DFT results

## TiWO5 [Pmn21], +2.4% biaxial strain in the (001) plane
r2SCAN results
maximum first-shell bond length around oxygen: 2.027 Å
relative change in the (001) interplanar spacing: -1.820 %

## Bi3 P1 Zr5 [P6₃/mcm, hexagonal]
PBE results
DOS near E_F (about ±0.4 eV): 0.609 states/eV per atom

## tetragonal PbTiO3 [P4mm]
HSE06 results
calculated E_gap: 2.88 eV

## LaAlSi [I41md]
PBE+D3 results
mean atomic volume: 22.4 A^3/atom

## Cs1 F3 Hf1 [Pm-3m, cubic]
PET-OMat-S (machine-learned potential) results
softest optical mode frequency at q = 0 (negative if unstable): 78.42 cm^-1

## YHf2Zr [Pmm2], +2.4% uniaxial strain along [001]
PET-MAD-S 1.6 (machine-learned potential) results
remark: without LO-TO splitting
highest-frequency Γ mode without LO–TO splitting: 171 cm^-1

## Li1 Pt2 Sn1 [P6₃/mmc, hexagonal]
r2SCAN results
mean atomic volume: 17.6 A^3/atom

## Cd2 Cu1 O3 [Immm, orthorhombic], +1% biaxial strain in the (100) plane, other dimensions held
PET-OMAD-S (machine-learned potential) results
energy relative to the unstrained structure: 3.051 meV/atom
mean in-plane stress (negative in compression): 3.957 GPa

## In1 Mo1 S8 Sn1 Y1 [I-4m2, tetragonal]
PBEsol results
unit-cell parameter a: 8.659 Å
unit-cell edge length c: 7.900 Å
volumetric mass density: 3.784 g/cc
mean nearest-neighbor separation: 2.358 Å
smallest first-neighbour distance of molybdenum: 2.167 Å
maximum first-shell bond length around molybdenum: 2.167 Å

## Ge1 O7 Sc2 Si1 [Cm, monoclinic], at 4 GPa
revTPSS results
calculated E_gap: 4.74 eV

## Al3 As2 P1 [P3m1, trigonal]
PET-MAD-S 1.6+D3(BJ) (machine-learned potential) results
G_VRH: 42.34 GPa
Young's modulus E in the Hill approximation: 106.6 GPa
elastic modulus C11: 138.9 GPa
elastic modulus C12: 45.40 GPa
elastic modulus C13: 36.41 GPa
elastic modulus C33: 149.0 GPa

## Ba2 O6 Sn1 Zr1 [P4/mmm, tetragonal]
PBEsol results
CBM effective mass: 0.40 mₑ